First-principles data

| crystal | system | theory | remark | result |
|---|---|---|---|---|
| pristine (0001) facet of β-phase Si₃N₄ | Si atom (in C5H16NSi2; bonded to N and 3 C) of reacted SiMe3(NHSiMe3) (split into C5H16NSi2 (on N and Si) and CH3 (on Si)), adsorption density 0.67 nm⁻² | PBEsol ΔSCF on r2SCAN+rVV10 geometries | not checked against measurements; the surface is metastable, as it has a lower form; other products may be lower | ΔBE(Si 2p3/2) relative to Si bonded to N and 3 C in gas-phase SiMe3(NHSiMe3) 1.13 eV |
| α-cristobalite SiO2(101) with 4.9 single silanols per nm² | Si atom (in C3H9O4Si; bonded to 2 O and C, and to O of the surface) of the adsorbed product of the step O-SiHMe(OEt)* + O3 → O-SiMe(OEt)(OOOH)* (earlier: SiHMe(OEt)2 binds at O-H and loses OEt as EtOH), coverage 0.61 per nm² | PBEsol ΔSCF on r2SCAN+rVV10 geometries | not checked against measurements; the product may have lower forms | core-level Si 2p3/2 binding-energy shift (relative to Si bonded to H, 2 O and C in gaseous SiHMe(OEt)2) 1.07 eV |